Ag<sub>5</sub>Sn in #155 | DFT (PBEsol) | volume 17.6 Å³/atom
ScMnRuSi<sub>2</sub>(100) surface in #119, film thickness 3.9 Å | hybrid DFT (HSE06) | work function 4.07 eV
Y<sub>6</sub>AuAg<sub>5</sub>(001) surface in #10, film thickness 15.2 Å | DFT (r2SCAN) | density of states within about 0.2 eV of the Fermi level 0.741 states/eV per atom
Nb<sub>5</sub>Bi(100) surface in #65, film thickness 9.2 Å | rMS-RPBEl (remark: doubtful: it includes the strain energy of another functional's geometry) | surface energy 1.78 J/m2
wurtzite gallium antimonide in #186 | hybrid DFT (HSE06) | volume 28.9 Å³/atom
Ta<sub>4</sub>NbV<sub>3</sub>C<sub>8</sub> in #25, B<sub>C</sub> (site 4 of 6), 1/16 substitution | DFT (PBEsol) | density of states within about 0.4 eV of the Fermi level 0.418 states/eV per atom
SnSi<sub>11</sub> in #6, B<sub>Si</sub> (site 6 of 11), 1/22 substitution | DFT (r2SCAN) | lattice constant a 6.723 Å | lattice constant b 3.819 Å | lattice constant c 9.537 Å | mean distance from the doped site to its 4 nearest neighbours 2.114 Å | change in volume per atom -3.798 %
Nb<sub>2</sub>WRuO<sub>8</sub>(010) surface in #65, film thickness 3.4 Å | DFT (PBEsol) | surface energy 1.20 J/m2
CaLaPd<sub>5</sub>P<sub>2</sub> in #123, Zr<sub>La</sub>, 1/4 substitution | DFT (r2SCAN) | lattice constant a 4.196 Å | lattice constant c 8.721 Å | mean distance from the doped site to its 16 nearest neighbours 3.103 Å | change in volume per atom -1.553 %
ordered ZnSe<sub>0.5</sub>Te<sub>0.5</sub> in #122 | PET-OMat-S (machine-learned potential) | volume 26.5 Å³/atom
wurtzite silicon carbide | DFT (PBEsol) | median energy of the optical transitions 7.090 eV
Co<sub>5</sub>Pt<sub>7</sub> in #8, Ir<sub>Co</sub> (site 4 of 5), 1/15 substitution | hybrid DFT (HSE06) (remark: doubtful: it includes the strain energy of another functional's geometry) | substitution energy 1.24 eV
MnNiSn in P63/mmc, (11-20) surface, 8.6 Å film | TM | net moment 1.35 μB/atom
Cs<sub>2</sub>AuCdO in #11 | MVS | density of states within about 0.2 eV of the Fermi level 0.190 states/eV per atom
Ti<sub>3</sub>SiO<sub>8</sub> in #10, Al<sub>Si</sub>, 1/4 substitution | PET-OMat-S (machine-learned potential) | substitution energy -0.06 eV
TaNiGa(110) surface in #107, film thickness 12.1 Å | hybrid DFT (HSE06) | density of states within about 0.2 eV of the Fermi level 0.403 states/eV per atom